Computed values

Crystal	System	Method	Remark	Initial-state contribution to the O 1s binding energy shift from the average over O atoms in the defect-free film [eV]	Initial-state O 1s core-level binding energy shift relative to the same atom in the defect-free structure [eV]
amorphous InGaZnO₄ (a-InGaZnO₄)	O atom (bonded to 2 In, 1 Ga and 1 Zn; 3.73 Å from the defect) at interstitial H (charge -1; as H on metal; nearest metals Zn at 1.6 Å, Zn at 1.8 Å, In at 2.7 Å, In at 2.7 Å and Zn at 3.2 Å)	r2SCAN	not checked against measurements; a learned potential made the glass; usually not the lowest form at this charge; includes a lasting rearrangement of the glass; without the cell's charged background, about 0.2 eV higher per unit of positive charge; with the core hole its sign may differ	-0.55	-0.12